Calculated properties

According to DD-PBE0, amorphous gallium zinc oxide (Ga:Zn = 5:1 in atomic ratio) with interstitial oxygen (per-site values, averaged) (remark: a learned potential made the glass; not checked against measurements, and a related check on crystals missed) has a charge-state transition level (0/2-) under the CBM of 2.24 eV and a charge-state transition level (0/2-) referenced to the VBM of 2.48 eV.